First-principles data

At the HSE06 ΔSCF on r²SCAN+rVV10 geometries level, a Cl atom (bonded to Si of the surface) of reacted Si(nPr)Cl3 (split into C3H7Cl2Si (on O) and Cl (on Si)) on dehydrated amorphous SiO$_2$ with strained, exposed Si sites and 1.4 free OH/nm² (adsorbed at a surface density of 0.69 × 10¹⁴ per cm²) (remark: its lab check passed, but had no case like this; one small patch, and a learned potential made the glass; the surface is metastable, as it has a lower form; other products may be lower) shows a core-level Cl 2p3/2 binding energy (from the vacuum level of the adsorbate-free surface, calibrated to one measured line) of 206.07 eV.

At the r2SCAN meta-GGA level, an In atom (neighbours O at 2.14, 2.14, 2.16, 2.18 and 2.24 Å; nearest metal Zn at 3.08 Å; 2.29 Å from the defect) at an O vacancy (charge +1; the missing O was bonded to 2 In, 1 Ga and 1 Zn; nearest metals Ga at 1.9 Å, Zn at 2.0 Å, In at 2.2 Å, In at 2.3 Å and Ga at 3.7 Å) in non-crystalline InGaZnO$_4$ formed by cooling at 270 kelvin per picosecond (remark: a learned potential made the glass; it may ionize in a larger cell; this form is never the stable one in HSE06) shows a net s spin on the atom (in its PAW sphere) of 0.028 electrons, a net p spin on the atom (in its PAW sphere) of 0.008 electrons and a net d spin on the atom (in its PAW sphere) of 0.003 electrons.

At the transition-state theory on RPBE//r²SCAN+rVV10 level, the ligand transfer F* + NbCl5 → Cl* + NbFCl4, which hands Cl to a top Ga atom (originally bonded to 3 F and 2 O) on fluorinated β-Ga$_2$O$_3$(010), θ(F) = 11.6 nm⁻² (1.37 nm² surface cell) (remark: r2SCAN+rVV10 missed its lab check on barriers; a higher saddle may lie on the way; a lower path may exist; the products lie above the transition state; the surface is metastable, as it has a lower form) shows a log10 of the rate constant of crossing the barrier in s⁻¹ (from the adsorbed state, 150 °C) of 5.4, a log10 of the rate constant of crossing the barrier in s⁻¹ (from the adsorbed state, 250 °C) of 6.7 and a log10 of the rate constant of crossing the barrier in s⁻¹ (from the adsorbed state, 350 °C) of 7.6.

At the r2SCAN meta-GGA level, Si at a substitutional site (Si$_\text{Ru}$) in Ru (remark: the same calculation in PBEsol missed its lab check) shows a relaxation volume of -1.0 Å³, a slope of the formation energy with tensile biaxial strain in the (001) plane of 52 meV/% and a slope of the formation energy with tensile strain under uniaxial stress along [100] of 19 meV/%.

At the rev-vdW-DF2 level, the band of the O-H stretch of hydrogen-bonded OH bonded to two Hf (the 3rd highest in wavenumber of 3 such; one mode per cell) at the reacting site after the step (O)2HfCl2* + H2O → (O)2HfCl(OH)* + HCl (earlier: HfCl4 binds at O-H and loses Cl as HCl, then the grafted group loses Cl as HCl to another O-H) on HfO$_2$($\bar{1}$11) (monoclinic, hydroxylated, terminal OH 2.3/nm², bridging OH 2.3/nm²) (cell area 1.3 nm²) (remark: not checked against measurements; the product may have lower forms) shows an infrared intensity (per cell, field normal to the surface) of 30 km/mol.

According to harmonic transition-state theory on rev-vdW-DF2, the reaction Al(CH₃)₂Cl₂* + RuCl₃* → Ru(CH₃)Cl₃* + Al(CH₃)Cl₂* on the Al-terminated RuAl(100) surface (remark: this method missed its lab check on barriers; a bond is so stretched that an adsorbate may be little more than its pieces; the barrier may be far too high, as the path may not begin at the reactant's lowest pose; only an estimate, as no saddle converged) has a log10 of the forward rate constant in s⁻¹ (200 °C, per site at unit coverages) of 1.7, a log10 of the forward rate constant in s⁻¹ (300 °C, per site at unit coverages) of 3.6 and a log10 of the forward rate constant in s⁻¹ (400 °C, per site at unit coverages) of 4.9.

According to RPBE//rev-vdW-DF2, CH$_2$NH(a) → CH$_2$N(a) + H(a) on the Mo(110) facet (remark: not checked against measurements) has a reaction energy (each species adsorbed separately) of -0.63 eV.

At the r2SCAN meta-GGA level, B on Si's site next to Sb on Si's site in diamond cubic Si [Fd-3m] (charge 0, C3v symmetry, local vibrational mode: the highest of 2, 2-fold degenerate) shows an isotope shift of the harmonic wavenumber (¹⁰B in place of ¹¹B at the defect's B) of 24.9 cm-1.

According to r2SCAN meta-GGA, the recoil ejection of CuF from the surface of initially clean Cu(111) with 9.1 F atoms added per nm² (kick along the outward normal to the group CuF as a whole with ligands that it shared with its neighbours, which has 9 Cu-Cu, 1 Cu-F and 2 F-Cu bonds to the surface and whose Cu lies 1.33 Å below the highest atom, 0.66 nm² cell at 0 K) has a mean length of its Cu-Cu bonds to the surface (before the kick) of 2.55 Å, a length of its Cu-F bond to the surface (before the kick) of 2.12 Å, a mean length of its F-Cu bonds to the surface (before the kick) of 2.00 Å, a Cu-F bond length within the group (before the kick) of 2.12 Å, a total Bader charge of the group (before the kick) of -0.30 e and a Bader charge of the kicked Cu (before the kick) of 0.37 e.

At the RPBE level, a Mn-for-Co substitution (Mn$_\text{Co}$) in CaF2-type CoSi$_2$ (remark: not checked against measurements) shows a relaxation volume of 3.9 Å³, a local moment on the solute of 1.5 μB, a change in the total moment from the defect of 1.8 μB, a slope of the formation energy with tensile biaxial strain in the (001) plane of -31 meV/% and a slope of the formation energy with tensile strain under uniaxial stress along [100] of -10 meV/%.

According to PBEsol ΔSCF on r²SCAN+rVV10 geometries, a Hf atom (in C13H17HfO; bonded to O and 10 C, and to N of the surface) of the adsorbed product of the step N-H* + Hf(MeCp)2Me(OMe) → N-Hf(MeCp)2(OMe)* + CH4 on β-Si$_3$N$_4$ (0001) with surface densities of 6.0 nm⁻² for NH$_2$ and 6.0 nm⁻² for NH (adsorbed at a surface density of 0.67 × 10¹⁴ per cm²) (remark: its lab check passed, but had no case like this; its calibration, in a metal, may not carry over; the product may have lower forms; less sure for a transition metal in a compound) has a core-level Hf 4f7/2 binding energy (from the vacuum level of the adsorbate-free surface, calibrated to one measured line) of 19.97 eV.

According to r²SCAN-D4//ωB97X-D3(BJ), the gas-phase dissociation Ni(allyl) → Ni + allyl (remark: not checked against measurements; an electronic state is unsure) has a bond dissociation energy at 0 K of 2.06 eV.